4H-SiC, carbon–silicon complex (C<sub>Si</sub>–Si<sub>C</sub>), 4H polytype, charge +1, spin 1/2, on the hexagonal site of C and the quasi-cubic site of Si, about Cs symmetry, nucleus: C with 3 C at 1.64 to 1.65 Å and 1 Si at 1.84 Å, part of the defect, 1.84 Å from the atom with the most spin by HSE -> A(¹³C) principal value (smallest in magnitude) -3.81 MHz, ¹³C hyperfine tensor eigenvalue with the second-largest absolute value -5.89 MHz, principal ¹³C hyperfine coupling constant of largest magnitude -6.31 MHz, core-polarization contribution to the ¹³C isotropic hyperfine coupling constant 0.38 MHz
cubic diamond (C), cadmium at a substitutional site (Cd<sub>C</sub>), charge 0, spin 1, about C3v symmetry, nucleus: C with 4 C at 1.50 to 1.57 Å, 1.5 Å from the atom with the most spin, mean of 6 alike by HSE -> A(¹³C) principal value (smallest in magnitude) -5.83 MHz, ¹³C hyperfine tensor eigenvalue with the second-largest absolute value -7.98 MHz, principal ¹³C hyperfine coupling constant of largest magnitude -9.18 MHz, core-polarization contribution to the ¹³C isotropic hyperfine coupling constant 0.17 MHz
corundum (Al<sub>2</sub>O<sub>3</sub>), carbon–yttrium complex (C<sub>O</sub>–Y<sub>Al</sub>), charge +1, spin 1/2, about C1 symmetry, nucleus: C with 1 O at 1.54 Å, 3 Al at 1.98 to 2.10 Å and 1 Y at 2.49 Å, part of the defect and with the most spin by HSE (remark: a lower, rearranged state exists) -> A(¹³C) principal value (smallest in magnitude) 0.54 MHz, ¹³C hyperfine tensor eigenvalue with the second-largest absolute value 3.84 MHz, principal ¹³C hyperfine coupling constant of largest magnitude 215 MHz, core-polarization contribution to the ¹³C isotropic hyperfine coupling constant -79.9 MHz